Computed values

crystal  space group  method  result
tetragonal Y₂Cu₃ZnAl₄  P-4m2  DFT-r2SCAN  unscreened free-carrier plasma energy ħω_p 5.54 eV; minimum unscreened plasma energy over polarizations 5.08 eV; position of the lowest plasmon resonance 13.97 eV; −ε′/ε″ (633 nm) 0.49; opaque-surface solar absorptance α_sol 37 %; fraction of daylight transmitted by a 10-nm-thick film 40 %
monoclinic BaAu₁₁Si  C2/m  DFT-r2SCAN  mean net atomic charge of Ba from Bader analysis 1.41 e; mean net atomic charge of Au from Bader analysis -0.22 e; mean net atomic charge of Si from Bader analysis 0.97 e